Computed values

Calculations on PH_ad → H_ad + P_ad on MoSi₂(101̄1) (hexagonal, Si termination) with harmonic transition-state theory on rev-vdW-DF2 (remark: this method missed its lab check on barriers) yield a common logarithm of the rate constant of the back reaction in s⁻¹ per site, at 300 °C and unit coverages of 6.7.
Calculations on the reaction H2* → 2 H* on Mo(110) precovered with 10.7 F per nm² (1.12 nm² cell) with harmonic transition-state theory on r²SCAN+rVV10//rev-vdW-DF2 (remark: the same calculation in rev-vdW-DF2 missed its lab check on clean surfaces' barriers; the layer has a lower arrangement that the search missed) yield a common logarithm of the rate constant of the back reaction in s⁻¹ per site, at 300 °C and unit coverages of 4.5 and a log10(s_r) at 300 °C, with s_r the reactive sticking coefficient without blocking by the layer of -0.6.
With harmonic transition-state theory on optB88-vdW//rev-vdW-DF2, we obtain for the reaction TiI4* → TiI3* + I* on Si-terminated C49-TiSi2(021) (axes a < c < b) (remark: the same calculation in rev-vdW-DF2 missed its lab check on barriers; the saddle has no imaginary mode on a rigid slab; the surface itself rearranges; it probably has a faster way to split) a common logarithm of the rate constant of the back reaction in s⁻¹ per site, at 300 °C and unit coverages of 6.8 and a common logarithm of the reaction probability per molecule striking the surface from the gas at 300 °C of 0.0.
Calculations on the reaction Ru(PF2)2(PF3)2* → Ru(PF2)2(PF3)* + PF3* on Ru(0001) with harmonic transition-state theory on optB88-vdW//rev-vdW-DF2 (remark: the same calculation in rev-vdW-DF2 missed its lab check on barriers; a ligand is bound by another atom than usual) yield a common logarithm of the rate constant of the back reaction in s⁻¹ per site, at 300 °C and unit coverages of 3.4.